Computed values

Formula  Space group  Functional  Theoretical band-gap energy [eV]
SrMgPt2Zn2  P-3m1  r2SCAN  0.00
Cs2CoO3  Cmce  r2SCAN+U  1.81
LuSeF  Pnma  HSE06  3.95
Li2AgBr3  Imm2  HSE06  4.19
Pd4ZnIn3  P4/mmm  r2SCAN  0.00
ordered Na0.25Li0.75NH2  I-4  HSE06  4.17
NbOTe4Cl4  P-1  HSE06  1.20
Ac2ZnPtO6  P21/c  r2SCAN  1.95
FeTi6S12  C2/m  r2SCAN  0.00
Sr2Pd2Si  Fdd2  HSE06  0.00
Pt2Sn  I4/mmm  HSE06  0.00
AgCuF3  Pbam  r2SCAN+U  1.84
AlTe  P-6m2  HSE06  1.50
Rb2TlMoBr6  Pmmn  r2SCAN+U+rVV10  3.01
La3Ru3Zn  P21/m  r2SCAN  0.00
AgPdO2  C2/m  HSE06  1.39